Calculated properties

## ordered GeS0.25Se1.75 (C2, monoclinic)
TPSS results
harmonic average of the effective mass of holes over crystal directions: 0.521 m_e

## orthorhombic tridymite (silica) (C2221, orthorhombic)
revPBE results
remark: doubtful
harmonic average of the effective mass of holes over crystal directions: 2.239 m_e